DFT results

Crystal & Symmetry & Case & Method & Remark & Result \\
\hline
wurtzite aluminium nitride & P6₃mc & rhenium incorporated on the aluminum sublattice (Re_Al), neutral & r2SCAN & - & on-site force constant of Re (softest direction) 13.0 eV/Å²; on-site force constant of Re (intermediate direction) 36.9 eV/Å²; on-site force constant of Re (stiffest direction) 36.9 eV/Å² \\
diamond cubic elemental silicon & Fd3̄m & rhenium at a substitutional site (Re_Si), charge -1 & r2SCAN & - & on-site force constant of Re (in any direction) 22.0 eV/Å² \\
α-aluminum(III) oxide & - & rhenium incorporated on the aluminum sublattice (Re_Al), charge +1, 3 unpaired electrons & PBEsol & - & on-site force constant of Re (softest direction) 38.3 eV/Å²; on-site force constant of Re (intermediate direction) 43.5 eV/Å²; on-site force constant of Re (stiffest direction) 43.5 eV/Å² \\
cubic diamond (carbon) & - & rhenium at a substitutional site (Re_C), charge -1 & PBEsol & from a small supercell, whose images affect the defect strongly & on-site force constant of Re (in any direction) 55.1 eV/Å² \\